Task: estimate the r²SCAN with HSE06 band edges result for Sb_Te in MgTeO4 (No. 13) (host decomposition products as atomic reservoirs) (remark: further charges may be stable).
Answer: formation energy for E_F in the middle of the band gap 1.43 eV

Q: What does r2SCAN meta-GGA give for the ordered GeTe0.5Se0.5(0001) surface (No. 166) (top layer half a layer of Ge, then Te, from the bulk band edges)?
A: The IP is 4.23 eV.

Q: What does r2SCAN meta-GGA give for Fe hopping between interstitial positions in ZrSiO4 (No. 141) (zircon-type, neutral charge state, unpaired electrons: 2)?
A: The energy barrier for migration along [0 0 1] is 0.40 eV and the upper bound on the 3D migration barrier is 2.64 eV.

Q: What does r2SCAN meta-GGA give for the RuIrPdPt(101) surface (No. 99) (top layer half a layer of Ru, then Ir)?
A: The vacuum work function is 4.92 eV.

Q: What does r2SCAN meta-GGA give for the Zn2GeSiAs4(001) surface (No. 82) (top layer half a layer of ZnGe, then 2 As, from the bulk band edges)?
A: The IP is 4.50 eV.

Task: estimate the r2SCAN meta-GGA result for the (001) surface of MnCuAs (Pnma) (ending in Mn over As).
Answer: scalar surface stress ½ Tr f (positive if tensile) -0.1 N/m

Task: estimate the r²SCAN+rVV10 result for the SnS(010) surface (No. 19) (top layer half a layer of Sn, then Sn).
Answer: surface energy per unit area 0.37 J m⁻²

Task: estimate the r²SCAN+rVV10 with HSE06 band edges result for Cr_In in ordered InAs0.5P0.5 (No. 115).
Answer: PL FWHM (300 K, electron capture, initial charge +1) 0.26 eV

Q: What does r²SCAN+rVV10 give for TiNbS4 (C2/m)?
A: The layer exfoliation energy is 22.8 meV Å⁻², the E_exf is 76 meV atom⁻¹, the monolayer DOS at E_F is 0.37 per eV per atom, the work function W of the 2D sheet is 5.60 eV and the layer thickness between outermost atomic planes is 2.98 Å.

Task: estimate the r2SCAN meta-GGA result for neutral V_Mo in β-MgMoO4 (No. 12) (Wyckoff position 4h (0, 0.25, 0.5), in the Mo-rich limit).
Answer: net magnetic moment change Δμ 0.0 Bohr magnetons

Q: What does r²SCAN with HSE06 band edges give for Mo on As's site in cristobalite-type BAsO4 (I-4)?
A: The FWHM at 300 K of the luminescence from hole capture by a centre of charge 0 is 0.85 eV.

Q: What does r²SCAN+rVV10 with HSE06 band edges give for Mg on Sn's site in MgZnSn2As4 (I-4) (site 2d at 0 0.5 0.75, in the growth that favours it most) (remark: further charges may be stable)?
A: The E_form at the VBM (q = -1) is 2.01 eV and the E_form at the VBM (q = -2) is 2.33 eV.

Q: What does r²SCAN with HSE06 band edges give for H_i in Bi2Al4O9 (No. 55) (at the defect's most favorable μ limit)?
A: The E_form at the VBM (q = +1) is -1.31 eV and the E_form at the VBM (q = -1) is 5.13 eV.

Task: estimate the r2SCAN meta-GGA result for the Ag2Ga2Se3S(110) surface (No. 5) (top layer Ag, then Se, from the bulk band edges).
Answer: electron affinity 4.49 eV

Task: estimate the HSE06 hybrid DFT result for Zr_La in LaSbS2Br2 (No. 14) (site multiplicity 4, Wyckoff letter e, coordinates 0.38 0.62 0.26).
Answer: (+1/0) defect level above the top of the valence band 2.11 eV, (+1/0) defect level below the bottom of the conduction band 0.88 eV, (0/−1) defect level above the top of the valence band 2.75 eV and (0/−1) defect level below the bottom of the conduction band 0.24 eV

Q: What does r2SCAN meta-GGA give for the cubic Sr2Si(111) surface (top layer Sr, then Si)?
A: The surface energy per unit area is 0.45 J m⁻².

Task: estimate the r2SCAN meta-GGA result for neutral V_Tm in TmBe13 (No. 226) (thulium chemical potential at its upper limit).
Answer: defect formation enthalpy ΔH_f 5.05 eV

Task: estimate the DD-RSH-CAM result for N_Se in Cu2ZnSnSeS3 (No. 1).
Answer: (0/−1) defect level above the top of the valence band 1.12 eV and (0/−1) defect level below the bottom of the conduction band 0.43 eV

Task: estimate the HSE06 hybrid DFT result for Fe at the Sm position in sodium samarium selenide NaSmSe2 (R-3m) (remark: 4f levels left out).
Answer: (+1/0) defect level above the top of the valence band 0.03 eV, (+1/0) defect level below the bottom of the conduction band 2.51 eV, (0/−1) defect level above the top of the valence band 0.98 eV and (0/−1) defect level below the bottom of the conduction band 1.56 eV

Q: What does HSE06 hybrid DFT give for the AgMg2GaSe4(001) surface (No. 121) (top layer half a layer of Mg, then 2 Se, from the bulk band edges)?
A: The electron affinity is 4.88 eV.

Task: estimate the r²SCAN+rVV10 with HSE06 band edges result for Te_Zn in Zn3BeTe4 (No. 121) (on the 2a site, fractional coordinates 0, 0, 0).
Answer: FWHM at 300 K of the luminescence from hole capture by a centre of charge -1 0.45 eV

Task: estimate the r²SCAN with HSE06 band edges result for Rb_i in Rb2Na3ReO6 (No. 12) (remark: further charges may be stable).
Answer: no. of unpaired electrons for defect charge +1 0.00 and no. of unpaired electrons for defect charge 0 1

Task: estimate the r²SCAN+U result for the (10-1) surface of RbVF4·2H2O (C2/c) (ending in H over FHO, from the bulk band edges).
Answer: IP 4.61 eV

Task: estimate the r²SCAN+rVV10 with HSE06 band edges result for F_Te in Ga2GeTe (No. 122).
Answer: (+1/−1) defect level above the top of the valence band 0.48 eV and (+1/−1) defect level below the bottom of the conduction band 0.65 eV

Task: estimate the r²SCAN+rVV10 result for the Cr2TiTe6(20-1) surface (No. 12) (top layer 2 Te, then Te).
Answer: vacuum work function 5.44 eV

Task: estimate the r²SCAN+rVV10 with HSE06 band edges result for I vacancy in Ca8AsP3I4 (R-3m) (site 9d at 0.5 0 0.5).
Answer: no. of unpaired electrons for defect charge +1 0.00 and no. of unpaired electrons for defect charge 0 1

Task: estimate the r2SCAN meta-GGA result for the Ti4CrC5(10-11) surface (No. 166) (top layer half a layer of C, then Ti, C, Ti, C and Cr).
Answer: scalar surface stress ½ Tr f (positive if tensile) -2.7 N/m

Task: estimate the r2SCAN meta-GGA result for the (201) surface of Fe3B2 (P4/mbm) (ending in B over Fe).
Answer: atom-projected moment m of the Fe atoms closest to the surface 2.42 Bohr magnetons

Task: estimate the r²SCAN with HSE06 band edges result for Ca vacancy in petedunnite (CaZnSi2O6) (C2/c) (remark: further charges may be stable).
Answer: E_ZPL (electron capture, initial charge -1) 4.31 eV, reorganisation energy λ for electron capture by a centre of charge -1 1.46 eV, mean phonon energy of the q → q − 1 electron-capture transition with q = -1 79 meV, lower limit of the Huang-Rhys parameter for electron capture at q = -1 18.6, classical electron capture barrier ΔE_b (initial charge -1) 1.39 eV and emission peak energy for radiative electron capture in charge state -1 2.85 eV

Q: What does r²SCAN with HSE06 band edges give for Cd_S in CdBeS2 (No. 122)?
A: The (+2/+1) defect level above the top of the valence band is 2.19 eV, the (+2/+1) defect level below the bottom of the conduction band is 1.34 eV, the (+1/0) defect level above the top of the valence band is 2.52 eV, the (+1/0) defect level below the bottom of the conduction band is 1.01 eV, the (0/−1) defect level above the top of the valence band is 3.26 eV and the (0/−1) defect level below the bottom of the conduction band is 0.27 eV.

Q: What does HSE06 hybrid DFT give for N_Se in SbAsSe3 (No. 62) (on the 4c site with fractional coordinates (0.3, 0.25, 0.71)) (remark: further charges may be stable)?
A: The (+1/−1) defect level above the top of the valence band is 0.13 eV and the (+1/−1) defect level below the bottom of the conduction band is 0.81 eV.

Q: What does r²SCAN with HSE06 band edges give for Mg vacancy in Mg2CdZnS4 (I-42m)?
A: The (+4/+3) defect level above the top of the valence band is 0.01 eV, the (+4/+3) defect level below the bottom of the conduction band is 3.45 eV, the (+3/+2) defect level above the top of the valence band is 0.07 eV, the (+3/+2) defect level below the bottom of the conduction band is 3.39 eV, the (+2/0) defect level above the top of the valence band is 0.95 eV and the (+2/0) defect level below the bottom of the conduction band is 2.51 eV.